Calculated properties

product complex of the gas-phase reaction Hf(CH3O)(MeCp)2(CH3) + Si(NH2)4 → Hf(NHSi(NH2)3)(CH3O)(MeCp)(CH3) + MeCpH, singlet; second reactant: a molecular model of an amino group; surface modeled: silicon nitride; MeCpH: 1-methylcyclopentadiene by ωB97X-D3(BJ) -> relative entropy at 298 K and 1 bar (vs. separated reactants) -156.6 J/(mol K), internuclear distance R(Hf–N) of the additional bond between the two reactant fragments 2.40 Å, Mayer bond order of the extra hafnium–nitrogen bond connecting the two reactant fragments 0.40, Hirshfeld group charge Q of the atoms originating from the first reactant 0.03 e